With DD-r²SCANH with spin-orbit coupling, we obtain for Nb3TeIBr3Cl3 [Cm, #8] an energy by which the lowest direct gap exceeds the band gap with the DD-r2SCANH functional of 0.00 eV.
Calculations on NaSbTe2 [R-3m, #166] with DD-r²SCANH with spin-orbit coupling yield an energy by which the lowest direct gap exceeds the band gap with the DD-r2SCANH functional of 0.16 eV.
With DD-r²SCANH with spin-orbit coupling, we obtain for Ga2Ca2O5 [Ima2, #46] an energy by which the lowest direct gap exceeds the band gap with the DD-r2SCANH functional of 0.00 eV.
With DD-r²SCANH with spin-orbit coupling, we obtain for ordered NaSnBr1.5Cl1.5 [R3, #146] an energy by which the lowest direct gap exceeds the band gap with the DD-r2SCANH functional of 0.01 eV.
With DD-r²SCANH with spin-orbit coupling, we obtain for MgZn4O5 [Cmc21] an energy by which the lowest direct gap exceeds the band gap with the DD-r2SCANH functional of 0.00 eV.
With DD-r²SCANH with spin-orbit coupling, we obtain for ordered Ge0.25Si0.75 [I-42d, #122] an energy by which the lowest direct gap exceeds the band gap with the DD-r2SCANH functional of 0.09 eV.
With DD-r²SCANH with spin-orbit coupling, we obtain for Al3MgGeN5 [P21, #4] an energy by which the lowest direct gap exceeds the band gap with the DD-r2SCANH functional of 0.00 eV.
With DD-r²SCANH with spin-orbit coupling, we obtain for ZnHgCuAgI6 [C2, #5] an energy by which the lowest direct gap exceeds the band gap with the DD-r2SCANH functional of 0.00 eV.
With DD-r²SCANH, we obtain for Be2B2O5 [Pna21, #33] an energy by which the lowest direct gap exceeds the band gap with the DD-r2SCANH functional of 0.46 eV.
With DD-r²SCANH with spin-orbit coupling, we obtain for gallium(III) phosphate (GaPO4) [I-4, #82] an energy by which the lowest direct gap exceeds the band gap with the DD-r2SCANH functional of 0.37 eV.
With DD-r²SCANH with spin-orbit coupling, we obtain for Bi2Sr2O5 [P21/m, #11] an energy by which the lowest direct gap exceeds the band gap with the DD-r2SCANH functional of 0.07 eV.
With DD-r²SCANH, we obtain for dimagnesium silicate (Mg2SiO4) [Fd-3m, #227] an energy by which the lowest direct gap exceeds the band gap with the DD-r2SCANH functional of 0.02 eV.